Computed values

C7H5IO2 (P21) / DD-r2SCANH / calculated band gap: 4.08 eV